Calculated properties

Calculations on Ta₃Ru in Fm3̄m, #225 with DFT-r2SCAN yield a ρ_calc of 16.09 g cm⁻³, an energy above the convex hull of competing phases of 75 meV/atom, a cohesive energy of the solid of 7.78 eV per atom and a N(EF) of 0.51 per eV per atom.
With r²SCAN+rVV10, we obtain for MgIn₉ in P6̄m2, #187 a ρ_calc of 6.94 g cm⁻³, an energy above the convex hull of competing phases of 33 meV/atom, a cohesive energy of the solid of 2.56 eV per atom and a N(EF) of 0.43 per eV per atom.
With DFT-r2SCAN, we obtain for tin niobate in R3, #146 a ρ_calc of 4.38 g cm⁻³, an energy above the convex hull of competing phases of 111 meV/atom and a cohesive energy of the solid of 6.16 eV per atom.
With r²SCAN+U, we obtain for Li₂Ni₃O₂F₄ in C2/m, #12 a ρ_calc of 4.60 g cm⁻³ and an energy above the convex hull of competing phases of 62 meV/atom.